Computed values

* rhombohedral MnPaRu2 in #166, (21-31) face: r²SCAN surface energy per unit area 1.6 J/m2
* monoclinic Cu6O8Pt in #12: r²SCAN magnetic moment per atom 0.0 Bohr magnetons per atom
* hexagonal Rh3Sn in #194: r²SCAN calculated band gap Eg 0.0 eV
* Ba2Al2Si2O8Te in R-3, (0001) surface: r²SCAN surface energy per unit area 0.7 J/m2
* hexagonal Ba3MoSb2Th3 in #189: GGA-PBEsol crystallographic density Dx 8.02 g/cc, E_compound − E_competing phases 297 meV per atom, N(EF) 0.82 per eV per atom
* orthorhombic CuLa2N3 in #71, (001) face: r2SCAN+rVV10 work function Φ 2.7 eV
* trigonal LiS4Ta2 in #164, no spin: r2SCAN+rVV10 calculated band gap Eg 0.0 eV
* TmCo2Si2 in I4/mmm, elements: metals: r²SCAN formation energy of the most stable exchange antisite pair 2.84 eV
* Sr4PdSe3 in R-3m: r²SCAN bulk modulus 43 GPa
* NbPo2 in C2/m: r2SCAN+rVV10 cell volume per atom 29 Å³/atom
* monoclinic AlGa2InO6 in #11, (100) face: r²SCAN surface energy per unit area 0.6 J/m2
* triclinic Ag16Ge8Hg7PdS32 in #1: r2SCANh calculated band gap Eg 1.6 eV